Simulation summary

When Sr5CaZn6 (space group Cmmm) is calculated with r2SCAN+SOC, the computed band gap is 0.00 eV.
We ran PBEsol on the (1 0 0) Ti2Co surface (space group I4/mcm) (slab thickness = 5.8 Å) and found that its density of states within about 0.2 eV of the Fermi level is 1.549 states/eV per atom.
When an Ag_Au center in NaAuC2 (space group P4/mmm) (1-in-16 replacement) is calculated with r²SCAN, the computed widest gap near the Fermi level is 1.283 eV and the computed gap between filled and empty levels is 1.283 eV.
When a free-standing 2D crystal of ordered Hf0.5Ti0.5Se2 is calculated with mTASK, the ionization potential is 5.59 eV.
We ran r2SCAN+SOC on the (1 0 0) LaIrSn3 surface (space group I4mm) (slab thickness = 4.8 Å) and found that its surface energy is 0.81 J/m2.
When the (0 1 0) ordered Sc0.75Ga0.25N surface (space group C2/m) (slab thickness = 4.7 Å) is calculated with r2SCAN+rVV10+SOC (remark: doubtful: it includes the strain energy of another functional's geometry), the surface energy is 3.14 J/m2.
When Rb3TaS2Se2 (space group Fmm2) is calculated with r²SCAN, the elastic Debye temperature is 134.3 K.
When a neutral Sc_Zn center in Sc3CuZn3Si2 (space group P31m) (27-atom simulation cell) is calculated with optB88-vdW, the density of states within about 0.4 eV of the Fermi level is 0.432 states/eV per atom.